According to LDA, Mo$_4$SSe$_4$Te$_3$ (Cm, no. 8) has a computed maximum gap around the Fermi energy of 0.462 eV and a computed gap between the highest occupied and lowest unoccupied levels of 0.462 eV. According to HSE12s, Te substituting for S (site 2 of 3) in a sheet of HfPt2S3Se3 (1 in 9) has a computed maximum gap around the Fermi energy of 1.654 eV and a computed gap between the highest occupied and lowest unoccupied levels of 1.654 eV. At the B1WC level, Sc2S3 (Fddd) shows a computed maximum gap around the Fermi energy of 1.980 eV and a computed gap between the highest occupied and lowest unoccupied levels of 1.980 eV. In the lab, it shows a band gap of 2.78 eV. At the rVV10 level, a neutral vacancy on the iodine sublattice in HfTeHI (R3m, no. 160) (simulation box of 28 atoms) (remark: doubtful: the moment doesn't fit the electron count, so bands are partly filled on this k-mesh) shows a computed maximum gap around the Fermi energy of 0.540 eV and a computed gap between the highest occupied and lowest unoccupied levels of 0.000 eV.